{"compound": "rhombohedral VFeF6", "space_group": "R-3, no. 148", "method": "r2SCAN meta-GGA", "largest site-resolved magnetic moment [μB]": 4.05, "magnetisation μ0M [T]": 0.81}
{"compound": "orthorhombic BiSnHo", "space_group": "Cmcm, no. 63", "method": "r²SCAN+rVV10", "remark": "4f moments left out", "magnetic moment per atom [Bohr magnetons per atom]": 0.00}